Simulation summary

| compound | space group | system | method | remark | result |
|---|---|---|---|---|---|
| amorphous InGaZnO₄ surface model (OH coverage = 6.9 nm⁻²) | - | band of the O-H stretch of hydrogen-bonded OH bonded to Ga and In (the higher in wavenumber of 2 such; one mode per cell) at the reacting site before the step O-SiH2(NEt2)* + H2O → O-SiH2(OH)* + HNEt2 (earlier: SiH2(NEt2)2 binds at O-H and loses NEt2 as HNEt2), cell area 1.2 nm² | PBEsol | such values missed their lab check in r2SCAN+rVV10; one small patch, and a learned potential made the glass | vibrational frequency in the harmonic approximation 3193 cm^-1 |
| cyclo[CH(SiH₃)CHCHCHCH] adsorbed on Ni/Si-terminated NiSi(010) (axes b < a < c) | - | - | rev-vdW-DF2 | - | longest carbon-carbon bond length in the adsorbate 1.55 angstrom |
| TiO₂(101) (anatase, clean surface) | - | O atom (bonded to C; one of 4 alike) of intact adsorbed Mo(CO)6, coverage 0.86 × 10¹⁴ cm⁻² | PBEsol ΔSCF on r2SCAN+rVV10 geometries | not checked against measurements | core-level O 1s binding-energy shift relative to O bonded to C in gaseous hexacarbonylmolybdenum -0.37 eV |
| germanium | - | nearest-neighbor v_Ge–Oᵢ pair, total magnetic moment 1 μB for q = -1 and 0 μB for q = -2 | r²SCAN | such energies were too low in their lab check | vertical photoionization energy for electron emission from charge state -2 0.13 eV; vertical emission energy for recombination of a valence band hole with the defect in charge state -2 0.32 eV |
| zircon-type hafnium orthosilicate | - | Coᵢ, optimal growth conditions for doping, Co at 0 eV on a chemical-potential scale where the pure element is 0 | r2SCAN with HSE06 band edges | a lower state may be missing; not checked against measurements | formation energy in the +2 charge state with the Fermi level at the valence band maximum -3.23 eV; formation energy in the +1 charge state with the Fermi level at the valence band maximum -0.39 eV; formation energy in the 0 charge state with the Fermi level at the valence band maximum 4.83 eV; formation energy in the -1 charge state with the Fermi level at the valence band maximum 10.35 eV; formation energy in the -2 charge state with the Fermi level at the valence band maximum 16.77 eV; formation energy in the -3 charge state with the Fermi level at the valence band maximum 23.08 eV |
| amorphous gallium zinc oxide with an atomic Ga:Zn ratio of 5:1 | - | O atom (bonded to 2 Ga and 1 Zn; 3.15 Å from the defect) at interstitial H (charge +1; as a hydroxyl; nearest metals Ga at 2.3 Å, Zn at 2.4 Å, Zn at 2.8 Å, Ga at 3.0 Å and Ga at 3.3 Å) | r²SCAN | not checked against measurements; a learned potential made the glass; without the cell's charged background, about 0.2 eV higher per unit of positive charge; with the core hole its sign may differ | initial-state contribution to the O 1s binding energy shift from the average over O atoms in the defect-free film 0.14 eV; O 1s binding energy shift in the initial-state approximation, relative to the same atom without the defect 0.24 eV |
| theta-aluminium oxide | C2/m | Mg_Al, charge 0, spin 1/2, on the Al site with 6 O at a mean 1.93 Å, about C1 symmetry, nucleus: O with 3 Al at 1.77 to 1.89 Å, 3.08 Å from the atom with the most spin | HSE06 | HSE06, which gave the structure, may spread the hole too far | isotropic ¹⁷O hyperfine constant A_iso -2.80 MHz; ¹⁷O anisotropic HFCC A_aniso (A∥ = A_iso + 2A_aniso) -3.69 MHz; ¹⁷O quadrupole coupling constant 2.72 MHz; EFG asymmetry (Vxx − Vyy)/Vzz 0.28; Voronoi spin population of the atom 0.019 electrons; local s-channel spin population (PAW-sphere projection) 0.001 electrons |
| V_As defect in the vicinity of the interface between HfO₂ and the Ga-terminated (001) surface of GaAs | - | distance into GaAs from interface 1 of 1.8 Å, interface 1 being the upper (001) face of GaAs with cation termination, against HfO₂, neighbours 4 Ga | TASK | one site in one model; the defect moves or rebonds away from this site; includes a wider rearrangement of the stack; not converged with the cell's size; the same calculation in HSE06 missed its lab check | effective Hubbard correlation energy U of the defect at charge -2 -1.90 eV; effective Hubbard correlation energy U of the defect at charge -3 2.73 eV |
| IrCl(CO)₃ adsorbed on the Cl-precovered (5.9 nm⁻²), Al/Ir-terminated IrAl(110) surface | - | surface cell area 1.02 nm² | RPBE//rev-vdW-DF2 | the same calculation in rev-vdW-DF2 missed its lab check on clean surfaces; the layer rearranges into a higher form than its reference, and a lower one may exist; an adsorbed state may be short-lived | chemisorption or physisorption energy (negative if bound) 0.13 eV |
| β-gallia | - | Br_O, 1 × 10²⁰ defects per cm³ in charge state +1, on the three-coordinate oxygen site next to two octahedrally coordinated gallium atoms, excluding scattering by free carriers | HSE06 (partly with r2SCAN force constants) + T-matrix and Boltzmann transport | the same calculation in r2SCAN missed its lab check on dopants that give free carriers; the defect's scattering is probably a little low; the longest shear waves are probably too slow | mean phonon-defect scattering rate at 1 THz (force-constant perturbation only) 0.39 ns⁻¹ |
| alpha-quartz silicon dioxide | P3₂21 | nearest-neighbor Hf_Si–Cuᵢ pair, charge 0, spin 1/2, about C1 symmetry, nucleus: Hf with 4 O at 1.93 to 1.98 Å and 1 Cu at 2.61 Å, part of the defect, 2.61 Å from the atom with the most spin | HSE06 | this charge is never the stable one | Voronoi spin population of the atom 0.195 electrons; local s-channel spin population (PAW-sphere projection) 0.007 electrons; local p-channel spin population (PAW-sphere projection) 0.007 electrons; d-orbital spin population in the atom's PAW sphere 0.119 electrons |
| HCOOH on hydroxylated wurtzite-phase ZnO(0001) carrying 5.6 μ-OH groups per nm² | - | coverage 0.92 per nm², reacted: split into OH (on Zn) and CHO (on O and Zn), 1 C-O bond opened | HSE06-D3//r2SCAN+rVV10 | not checked against measurements; the slab has an unscreened polarization field; other products may be lower | reactive adsorption energy E_ads vs. gas-phase adsorbate (more negative = stronger binding) -2.19 eV |
| amorphous In-Ga-Zn-O (In:Ga:Zn = 2:1:3) | - | Ga atom (bonded to 4 O; 2.96 Å from the defect) at interstitial H (charge -1; as H on metal; nearest metals Zn at 1.6 Å, Zn at 1.7 Å, Zn at 2.8 Å, Zn at 2.8 Å and Ga at 3.0 Å) | r²SCAN | not checked against measurements; a learned potential made the glass; usually not the lowest form at this charge; without the cell's charged background, about 0.2 eV higher per unit of positive charge; with the core hole its sign may differ | initial-state contribution to the Ga 1s binding energy shift from the average over Ga atoms in the defect-free film -0.23 eV; Ga 1s binding energy shift in the initial-state approximation, relative to the same atom without the defect -0.02 eV |
| baddeleyite-type hafnium dioxide | - | nearest-neighbor Lu_Hf–W_Hf pair, charge -1, spin 1, about C1 symmetry, nucleus: O with 2 Hf at 2.04 to 2.10 Å and 1 W at 2.07 Å, 2.07 Å from the atom with the most spin | HSE06 | - | ¹⁷O A-tensor eigenvalue of smallest magnitude 2.89 MHz; intermediate-magnitude principal value of the ¹⁷O hyperfine tensor -3.30 MHz; oxygen-17 hyperfine interaction tensor eigenvalue farthest from zero 7.59 MHz; core-polarization contribution to the ¹⁷O isotropic hyperfine coupling constant 2.27 MHz |
| interstitial O near the interface of amorphous ZrO2 on amorphous Al2O3 | - | 3.2 Å into the amorphous ZrO2 from interface 2, bonded to 2 O at charge +2, bonded to 3 Zr at charge -2, Fermi level at the VBM of amorphous ZrO2, against O2 molecules | r²SCAN | one site in one model; its depth differs with its charge; not checked against measurements | formation energy (q = +2) -0.12 eV |
| clean monoclinic ZrO₂(001) surface | - | etch step *OH + *OH → *O + H2O(g) (H2O forming from OH and a neighbouring OH; once the site has reacted with 2 HCl), 1.07 nm² surface cell | r2SCAN+rVV10 | not checked against measurements; the initial surface may have a lower form; the surface is metastable, as it has a lower form | activation energy Ea 1.26 eV; overall barrier height (greatest energy of any state above any preceding one, desorption steps included) 1.86 eV |